We ran HSEsol+SOC on RhLaP (No. 109) and found that its calculated band-gap energy is 0.00 eV. As measured, it has a band gap of 0 eV (a metal, no gap).